r²SCAN+rVV10 gives Zr<sub>4</sub>OsRu<sub>3</sub>Fe<sub>4</sub>Sn<sub>4</sub> [#215] an excess enthalpy over a mechanical mixture of P-43m ZrRuFeSn and P-43m ZrOsFeSn of 1.821 meV atom⁻¹.